Computed values

amorphous Hf0.86Y0.14O1.36N0.38 was studied in r²SCAN with HSE06's shift (remark: a learned potential made the glass), where its theoretical optical band gap Eg from the Tauc plot equals 3.88 eV and its refractive index (633 nm) equals 2.255.
Within r²SCAN with HSE06's shift, amorphous (HfO2)0.824(Ga2O3)0.176 (remark: a learned potential made the glass) is found to have a theoretical optical band gap Eg from the Tauc plot of 5.20 eV and a refractive index (633 nm) of 2.038.
amorphous (In2O3)0.575(SiO2)0.189(ZnO)0.157(HfO2)0.079 was studied in r²SCAN+rVV10 (remark: a learned potential made the glass), where its density (d) equals 6.372 g cm⁻³, its Young modulus equals 97.6 GPa, its ⟨CN_cation⟩ equals 5.28, its average bond length equals 2.090 angstrom and its energy of formation ΔEf equals -2.04 eV/atom.
amorphous Ge37As28Sb5Te30 was studied in r²SCAN with HSE06's shift (remark: a learned potential made the glass), where its refractive index (1550 nm) equals 4.713.
Within r²SCAN with HSE06's shift, amorphous In6Sb60Te29Se5 (at.%) (remark: a learned potential made the glass) is found to have a refractive index (1550 nm) of 5.842.
a-Si–Al–Hf–O (17.5 at.% Si, 10.2 at.% Al, 7.4 at.% Hf and 65 at.% O) was studied in r2SCAN (remark: a learned potential made the glass), where its dielectric constant κ (static) equals 6.88.
amorphous Ge35Te42.9Se22.1 was studied in HSE06 (remark: a learned potential made the glass), where its theoretical band gap excluding tail states equals 1.41 eV.
amorphous Si0.51Al0.49O1.05N0.47 was studied in r²SCAN+rVV10 (remark: a learned potential made the glass), where its density (d) equals 2.917 g cm⁻³, its Young modulus equals 157 GPa, its ⟨CN_cation⟩ equals 4.19, its average bond length equals 1.758 angstrom and its energy of formation ΔEf equals -2.41 eV/atom.
Within r²SCAN+rVV10, amorphous (SiO2)0.458(GeO2)0.337(B2O3)0.127(P2O5)0.078 (remark: a learned potential made the glass) is found to have a density (d) of 2.744 g cm⁻³, a Young modulus of 52.8 GPa, a ⟨CN_cation⟩ of 3.87, an average bond length of 1.609 angstrom and an energy of formation ΔEf of -2.42 eV/atom.
Within r²SCAN with HSE06's shift, amorphous In2O3–ZnO (88.7 mol% In2O3, 11.3 mol% ZnO) (remark: a learned potential made the glass) is found to have a refractive index (633 nm) of 2.171.
amorphous (SnO2)0.703(WO3)0.216(Ga2O3)0.081 was studied in r²SCAN with HSE06's shift (remark: a learned potential made the glass), where its theoretical optical band gap Eg from the Tauc plot equals 3.31 eV and its refractive index (633 nm) equals 2.027.
amorphous Ge27Sb20Se25S28 (at.%) was studied in r²SCAN with HSE06's shift (remark: a learned potential made the glass), where its refractive index (1550 nm) equals 3.057.
Within r²SCAN+rVV10, amorphous (Ga2O3)0.213(In2O3)0.206(SnO2)0.411(ZnO)0.17 (remark: a learned potential made the glass) is found to have a density (d) of 6.332 g cm⁻³, a Young modulus of 113 GPa, a ⟨CN_cation⟩ of 5.31, an average bond length of 2.043 angstrom and an energy of formation ΔEf of -1.82 eV/atom.
amorphous Zr46La28Al26 oxide was studied in r²SCAN with HSE06's shift (remark: a learned potential made the glass), where its theoretical optical band gap Eg from the Tauc plot equals 5.33 eV and its refractive index (633 nm) equals 2.023.
Within r2SCAN, amorphous (Ta2O5)0.587(TiO2)0.413 (remark: a learned potential made the glass) is found to have a dielectric constant κ (static) of 21.6.
Within r2SCAN, amorphous Zr63Mo22B5N10 (at.%) (remark: a learned potential made the glass) is found to have a density (d) of 7.075 g cm⁻³, a mean number of nearest neighbours of 11.8, an average bond length of 3.003 angstrom and an energy of formation ΔEf of -0.253 eV/atom.